1. johachidolite CaAlB$_3$O$_7$, germanium substituting for aluminum (GeAl), 1 out of 4: PBEsol total magnetization of the cell 1 μ_B, maximum local spin moment 0.259 μ_B
2. TaMoIr$_2$ (P4/mmm, tetragonal): PBEsol density of electronic states g(E) within roughly 0.4 eV on either side of the Fermi level 0.767 states/eV per atom
3. KLiS (P6$_3$/mmc, hexagonal), bismuth substituting for sulfur (BiS), 1 out of 8: r2SCAN+D4 substitution energy E$_{sub}$ 4.08 eV
4. Al$_3$InGa$_6$P$_{10}$ (P1, triclinic): GFN1-xTB (tight binding) energy of mixing ΔE$_{mix}$ (reference states: In$_2$Ga$_3$P$_5$ and Al$_2$Ga$_3$P$_5$, both in space group Imm2) -34.21 meV per atom
5. ThOHCl (R$\bar{3}$m, rhombohedral), sheet, 1-layer-thick film: rVV10 (remark: doubtful) directional harmonic mean hole mass ⟨1/m$_h$*⟩⁻¹ 1.808 m_e
6. A15 V3Au (Pm-3n), Mg substituting for Au, 1 in 8: HSE06 density of electronic states g(E) within roughly 0.4 eV on either side of the Fermi level 0.746 states/eV per atom
7. Au$_3$InGaSb(1 0 0) surface (P2$_1$/m, monoclinic), thickness t = 7.7 Å: rev-vdW-DF2 (remark: doubtful: it includes the strain energy of another functional's geometry) surface energy 0.78 J m⁻²
8. Ga$_3$AlPAs$_3$ (Pmm2, orthorhombic), zinc substituting for aluminum (ZnAl), 1 out of 4: WC computed widest band gap in the vicinity of the Fermi level 0.943 eV, computed occupied-unoccupied gap 0.000 eV
9. BiO$_2$ (C2/c, monoclinic): r2SCAN shortest interatomic distance 2.090 Å
10. Zn$_6$S$_5$Se (C222, orthorhombic): DD-RSH-CAM computed widest band gap in the vicinity of the Fermi level 3.726 eV, computed occupied-unoccupied gap 3.726 eV
11. ordered Sn$_{0.5}$Ge$_{0.5}$Te(1 0 0) surface (Fdd2, orthorhombic), thickness t = 10.8 Å: LDA (remark: doubtful: it includes the strain energy of another functional's geometry) surface energy 0.49 J m⁻²
12. Cd$_3$ZnSn$_2$O$_8$ (Imm2, orthorhombic), aluminum substituting for tin (AlSn), 1 out of 4: HSE06 (remark: doubtful) total magnetization of the cell 1 μ_B
13. Ti$_3$Co$_2$Al$_3$ (P$\bar{6}$2m, hexagonal): PBEsol cell volume per atom 14.3 Å³/atom
14. MnFe6Pt2Ni (P4mm), Co substituting for Fe (next to 8 Fe and 4 Ni), 8.33% Co: PBEsol density of electronic states g(E) within roughly 0.4 eV on either side of the Fermi level 1.062 states/eV per atom, DOS spin polarization near E$_F$ -27.48 %, total magnetization of the cell 30.33 μ_B, maximum local spin moment 2.858 μ_B
15. Fe$_2$MnGeN(1 0 0) surface (I4/mcm, tetragonal), thickness t = 5.1 Å: vdW-DF2 (remark: not the ground state) density of electronic states g(E) within roughly 0.2 eV on either side of the Fermi level 1.059 states/eV per atom, DOS spin polarization near E$_F$ -50.00 %, maximum local spin moment 2.013 μ_B
16. MgGeN2 (P21/c): PBEsol total (electronic + ionic) dielectric constant 8.6